First-principles data

Formula & Space group & Method & Result \\
\hline
Ni3P2 & C2/m & DFT-r2SCAN & mean Bader charge (Ni) 0.21 e; mean Bader charge (P) -0.31 e \\
Sc5Sn3Si & P63/mcm & DFT-r2SCAN & mean Bader charge (Sc) 1.42 e; mean Bader charge (Sn) -1.83 e; mean Bader charge (Si) -1.58 e \\